Computed values

Q: What does r2SCAN give for an O atom (bonded to 1 In and 2 Ga; 3.01 Å from the defect) at an O vacancy holding two H (charge +2; as one H on metal and a hydroxyl; the missing O was bonded to 1 In, 1 Ga and 1 Zn; nearest metals Ga at 1.8 Å, In at 2.1 Å, Zn at 2.6 Å, Ga at 3.1 Å and Zn at 3.8 Å) in low-density amorphous structure of InGaZnO4 at 4.75 grams per cubic centimetre (remark: not checked against measurements; a learned potential made the glass; without the cell's charged background, about 0.2 eV higher per unit of positive charge; with the core hole its sign may differ)?
A: The O 1s BE shift (initial state only) vs. mean O BE of the defect-free film is -0.12 eV and the initial-state ΔBE(O 1s) vs. the same atom without the defect is 0.13 eV.